First-principles data

| crystal | space group | method | calculated min. direct gap [eV] | measured |
|---|---|---|---|---|
| molybdenum chloride MoCl$_6$ | Im$\bar{3}$m | rSCAN | 1.609 | - |
| cubic diamond (carbon) | - | DFT (PBE) | 5.585 | smallest direct gap = 7.35 eV (diamond) |
| scandium indium aluminum oxide Sc$_2$InAlO$_6$ | R3 | GW (G0W0@PBEsol) | 5.559 | - |
| NaLiNb2O6 | R3 | DFT (PBE) | 4.029 | - |